Calculated properties

PBE+D3 predicts that BiSSb3Se4Te [Cm] (remark: doubtful: it includes the strain energy of another functional's geometry) has a ΔE$_{mix}$ vs. Cm BiSb$_3$STe$_5$ and Cm BiSb$_3$SSe$_5$ of -9.359 meV atom⁻¹.